| formula | space group | functional | result |
|---|---|---|---|
| TiOI | Pmmn, #59 | DFT-HSE06 | calculated least direct gap 1.94 eV; calculated band gap with spin-orbit coupling 1.73 eV |
| CuNiCa2 | Amm2, #38 | DFT-r2SCAN | nearest neighbours (Ni–Cu) 2.36 Å; nearest neighbours (Ca–Ni) 2.94 Å; nearest neighbours (Ca–Cu) 2.95 Å |
| MnTlSeF2 | P4/mmm, #123 | DFT-r2SCAN | permittivity at 633 nm (ε1) 1.7; permittivity at 633 nm (ε2) 5.2 |
| Zn3SrSb3 | R-3, #148 | r2SCAN+rVV10 | interband ε2 (3 eV) 14; interband ε2 (5 eV) 12 |
| chromic anhydride | Pnma, #62 | r2SCAN+rVV10 | electrons per atom (filled shells, Cr 3d) 3.9; band centre from the valence band top (filled shells, Cr 3d) -3.80 eV; electrons per atom (filled shells, O 2p) 4.5; band centre from the valence band top (filled shells, O 2p) -2.37 eV |
| Fe2MnAl | Immm | DFT-r2SCAN | volume 12.6 Å³/atom |
| Li2YScTe4 | P2/m | r2SCAN+rVV10 | band centre from the valence band top (filled shells, Te 5p) -2.19 eV |
| Mg6PtIn2 | P-62m | DFT-r2SCAN | states at Fermi level with spin-orbit coupling 0.35 per eV per atom |
| NpCu2Cs3Cl9 | P-3m1, #164 | r2SCAN+U+rVV10 | net magnetic moment 0.00 μB/atom |
| ZnBiO3 | R3, #146 | DFT-r2SCAN | distance to the next valence band 0.93 eV |
| InRuScY | P4mm, #99 | DFT-r2SCAN | field gradient Vzz (Ru) 4.24 ×10²¹ V/m²; field gradient's asymmetry (Ru) 0.00; quadrupole coupling size (Ru) 47.1 MHz; highest NQR line (Ru) 14.1 MHz; field gradient Vzz (In) -4.64 ×10²¹ V/m²; field gradient's asymmetry (In) 0.00 |
| BiCa2O4 | Pbam, #55 | DFT-r2SCAN | reflectance (450 nm) 20 %; reflectance (550 nm) 16 %; reflectance (633 nm) 13 %; reflectance (650 nm) 13 % |
| AlGaAu6Ba2 | C2/m, #12 | DFT-r2SCAN | colour CIELAB (L*) 79; colour CIELAB (a*) 5; colour CIELAB (b*) 1; colour CIELAB (C*) 5 |
| C27H26O5S | P1, #1 | r2SCAN+rVV10 | mean Bader charge (C) 0.15 e; mean Bader charge (H) 0.05 e; mean Bader charge (O) -1.11 e; mean Bader charge (S) 0.02 e |
| TlMgLa | P-62m, #189 | DFT-r2SCAN | shear modulus 34.8 GPa; Young's modulus 85.1 GPa; Poisson ratio 0.22; density 7.10 g/cm³; hydrostatic bulk modulus 50.7 GPa; universal anisotropy index 0.32 |
| Pt2Rh | Cmcm, #63 | DFT-r2SCAN | states at the Fermi level per eV per atom of its element (Rh 4d) 1.57; states at the Fermi level per eV per atom of its element (Pt 5d) 1.06 |